crystal	symmetry	theory	result
Ni$_2$Al$_2$Ge	No. 164	r2SCAN, from the Fermi surface	⟨ω$_p$⟩ 5.42 eV
Li$_2$YS$_2$	No. 164	r2SCAN+rVV10, from the optical spectrum	intraband plasma frequency 3.90 eV
LiClO$_4$	No. 62	DFT (r2SCAN)	ion-clamped dielectric constant 2.31; frequency of the lowest-lying optical mode -103 cm-1; maximum zone-center phonon frequency with LO-TO splitting 1221 cm-1
orthorhombic AgSCN	No. 58	DFT (r2SCAN)	ion-clamped dielectric constant 3.68; lowest zone-center optical phonon frequency 13 cm-1; maximum zone-center phonon frequency with LO-TO splitting 2179 cm-1